Computed values

Sc2Mo (Cmme) was studied in r²SCAN, where its calculated electronic band gap equals 0.00 eV.